Calculated properties

DFT (PBE) gives the (0001) facet of titanium (Ti) [P6/mmm] (13.0 Å thin film) a theoretical energy gap of 0.00 eV. As measured, bulk Ti (hexagonal) has a band gap of 0 eV (a metal, no gap).
DFT (PBE) gives the (001) LuNi₄As₂ surface [P4₂/mnm] (9.3 Å thin film) a theoretical energy gap of 0.00 eV.